Simulation summary

[HSE06 (partly with r2SCAN force constants) + T-matrix and Boltzmann transport] ZnInGaO₄ in R3m, lanthanum substitutional on gallium (La_Ga), ordered structure, neutral charge state, defect concentration 1×10²⁰ cm⁻³ (remark: the same calculation in r2SCAN missed its lab check; the real, disordered material conducts heat much less well): average inverse relaxation time for phonon-defect scattering at 1.5 THz (mass term only) = 0.61 ns⁻¹
[r2SCAN + T-matrix and Boltzmann transport] monoclinic Ga₂O₃, sodium substitutional on gallium (Na_Ga), neutral defects on octahedrally coordinated Ga sites at 1×10²⁰ cm⁻³ (remark: this method missed its lab check; rough, as an atom is too loosely held to be harmonic): average inverse relaxation time for phonon-defect scattering at 1.5 THz (mass term only) = 0.17 ns⁻¹, average inverse relaxation time for phonon-defect scattering at 2 THz (mass term only) = 0.59 ns⁻¹, average inverse relaxation time for phonon-defect scattering at 3 THz (mass term only) = 2.4 ns⁻¹, average inverse relaxation time for phonon-defect scattering at 4 THz (mass term only) = 12 ns⁻¹, average inverse relaxation time for phonon-defect scattering at 6 THz (mass term only) = 43 ns⁻¹